{"formula": "CdMg2O4Zn", "sg": "P3m1", "case": "(11-20)-oriented surface, 6.7-Å-thick slab", "xc": "HSE06@PBE", "ionization potential (IP) [eV]": 7.0}
{"formula": "NiPt", "case": "(110) thin film, ≈8-Å-thick layer, film plane {100} in the underlying cubic frame", "xc": "GGA-PBE", "workfunction [eV]": 5.2}
{"formula": "TaTi2W3", "sg": "P3m1", "case": "(11-20)-oriented surface, 6.7-Å-thick slab", "xc": "r2SCAN meta-GGA", "density of electronic states g(E) within roughly 0.2 eV on either side of the Fermi level [states/eV per atom]": 1.237}
{"formula": "MoSi8Ta2W", "sg": "Cmm2", "case": "(010)-oriented surface, 4.0-Å-thick slab", "xc": "GGA-PBE", "density of electronic states g(E) within roughly 0.2 eV on either side of the Fermi level [states/eV per atom]": 0.962}
{"formula": "RuNbO4", "sg": "F222", "xc": "HSE03", "maximum site-projected spin moment [Bohr magnetons]": 0.632}
{"formula": "Ge6Si", "sg": "C2/m", "case": "neutral germanium vacancy (VGe) (site 5 of 6), Ge-rich case, periodic cell with 56 atoms", "xc": "revPBE", "remark": "doubtful: it includes the strain energy of another functional's geometry", "defect formation energy [eV]": 1.7}
{"formula": "CoCu3", "sg": "Pm-3m", "xc": "GGA-PBEsol", "density of electronic states g(E) within roughly 0.2 eV on either side of the Fermi level [states/eV per atom]": 1.015, "average vF [10⁵ m/s]": 2.279, "spin polarization near EF [%]": -69.63, "shear modulus (VRH average) [GPa]": 57.25, "VRH Young's modulus [GPa]": 155.0, "elastic constant C11 [GPa]": 210.3}
{"formula": "O4TaTi", "sg": "Cmmm", "case": "bismuth-for-tantalum substitution (BiTa), biaxial ε∥ = -1% on (100) ≡ {110}_tet, doping level 1/4", "xc": "WC", "remark": "doubtful", "density of electronic states g(E) within roughly 0.4 eV on either side of the Fermi level [states/eV per atom]": 0.313, "spin polarization near EF [%]": 15.63, "net μ_spin per cell [Bohr magnetons]": 0.656}
{"formula": "AsGaNiPd", "sg": "Pmn2_1", "case": "silver-for-palladium substitution (AgPd), substituted fraction x = 1/8", "xc": "r2SCAN meta-GGA", "substitutional energy [eV]": 1.5}
{"formula": "thortveitite (Sc2Si2O7)", "sg": "C2/m", "case": "(110) surface, 15.2 Å film", "xc": "WC", "ionization potential (IP) [eV]": 7.1}
{"formula": "Mo3S4SeTe", "sg": "Cm", "xc": "r²SCAN+rVV10", "directionally averaged hole effective mass (harmonic mean) [m₀]": 0.908}
{"formula": "C54 titanium disilicide", "case": "(100)-oriented surface, 7.2-Å-thick slab", "xc": "GGA-PBE", "workfunction [eV]": 3.9, "experimental value": "TiSi2 (Fddd): work function = 4 eV (approximate mid-value of reported values)"}
{"formula": "IrNbTa2", "sg": "Fm-3m", "case": "neutral iridium vacancy (VIr), cell size N_atoms = 32", "xc": "r²SCAN+rVV10", "density of electronic states g(E) within roughly 0.4 eV on either side of the Fermi level [states/eV per atom]": 0.526}
{"formula": "CuPt-ordered In0.5Ga0.5Sb", "case": "(11-20)-oriented surface, 4.5-Å-thick slab", "xc": "HSE06+D3(BJ)", "conduction band minimum below the vacuum level [eV]": 3.5}
{"formula": "1T-PtSe2", "sg": "P-3m1", "case": "sheet, 2 layers", "xc": "r²SCAN+SOC", "ionization potential (IP) [eV]": 5.0}
{"formula": "HfMoN2", "sg": "P-6m2", "case": "neutral molybdenum vacancy (VMo), cell size N_atoms = 32", "xc": "GGA-PBEsol", "density of electronic states g(E) within roughly 0.4 eV on either side of the Fermi level [states/eV per atom]": 0.446}
{"formula": "NaFeAs (sodium iron arsenide)", "sg": "P4/nmm", "case": "neutral sodium vacancy (VNa), cell size N_atoms = 24", "xc": "GGA-PBE", "density of electronic states g(E) within roughly 0.4 eV on either side of the Fermi level [states/eV per atom]": 0.684, "spin polarization near EF [%]": -12.23, "maximum site-projected spin moment [Bohr magnetons]": 0.316}
{"formula": "O4RuTi", "sg": "P-42_1m", "case": "(100)-oriented surface, 4.7-Å-thick slab", "xc": "r²SCAN+SOC", "workfunction [eV]": 6.4}
{"formula": "Cd3HgS3Se", "sg": "P3m1", "case": "neutral mercury vacancy (VHg), 32-site supercell, all Δμ = 0 relative to the elemental phases", "xc": "PET-OMat-S (machine-learned potential)", "defect formation energy [eV]": 2.3}
{"formula": "InGaAlAs3", "sg": "Cm", "case": "(010) surface, 4.2 Å film", "xc": "PBE+D3", "remark": "doubtful: it includes the strain energy of another functional's geometry", "γ_surf [J/m²]": 0.6}
{"formula": "Cu3Au-type Cu3Pd", "case": "(111)-oriented surface, 4.3-Å-thick slab", "xc": "GGA-PBE", "workfunction [eV]": 4.9}
{"formula": "Al2InN3", "sg": "Cm", "case": "neutral indium vacancy (VIn) (site 2 of 2), 36-site supercell, all Δμ = 0 relative to the elemental phases", "xc": "r2SCAN meta-GGA", "remark": "doubtful: it includes the strain energy of another functional's geometry", "defect formation energy [eV]": 6.0}
{"formula": "CrN3Ti2", "sg": "Immm", "xc": "r2SCAN meta-GGA", "density of electronic states g(E) within roughly 0.4 eV on either side of the Fermi level [states/eV per atom]": 0.355, "spin polarization near EF [%]": -12.80, "maximum site-projected spin moment [Bohr magnetons]": 2.236}
{"formula": "Cu2WS2Se2", "sg": "P2", "xc": "PBE+D3(BJ)", "remark": "doubtful", "effective mass of electrons [m₀]": 0.92}
{"formula": "CNNbTa", "sg": "R3m", "case": "neutral tantalum vacancy (VTa), cell size N_atoms = 28", "xc": "GGA-PBE", "density of electronic states g(E) within roughly 0.4 eV on either side of the Fermi level [states/eV per atom]": 0.324}
{"formula": "Ga8PtZn", "sg": "C222", "case": "(010)-oriented surface, 5.8-Å-thick slab", "xc": "GGA-PBE", "average nearest-neighbour interatomic distance [angstrom]": 2.602, "film thickness measured between the outermost atomic centers [angstrom]": 3.025, "min. internuclear distance [angstrom]": 2.600}
{"formula": "Al4As3Sb", "sg": "R3m", "case": "(11-20) surface, 10.4 Å film", "xc": "HSE06 hybrid DFT", "ionization potential (IP) [eV]": 5.5}
{"formula": "BaCu2PAs", "sg": "I4mm", "case": "Sn substituting for As, 1 in 5", "xc": "GGA-PBEsol", "substitutional energy [eV]": 0.6}
{"formula": "YCBr", "sg": "C2/m", "case": "neutral Br-on-C antisite, 24-atom cell, from the pure elements", "xc": "PET-OMat-S (machine-learned potential)", "remark": "doubtful: it includes the strain energy of another functional's geometry", "defect formation energy [eV]": 3.0}
{"formula": "Ga2Se3 (gallium sesquiselenide)", "sg": "P6_122", "case": "(0001)-oriented surface, 16.0-Å-thick slab", "xc": "GGA-PBEsol", "average nearest-neighbour interatomic distance [angstrom]": 2.400, "film thickness measured between the outermost atomic centers [angstrom]": 13.51, "min. internuclear distance [angstrom]": 2.360}
{"formula": "Al2ScV", "sg": "Pmmm", "case": "(110)-oriented surface, 9.1-Å-thick slab", "xc": "r2SCAN meta-GGA", "density of electronic states g(E) within roughly 0.2 eV on either side of the Fermi level [states/eV per atom]": 1.049}
{"formula": "AlCl3 (aluminium trichloride)", "case": "atomically thin sheet", "xc": "HSE03", "ionization potential (IP) [eV]": 8.8}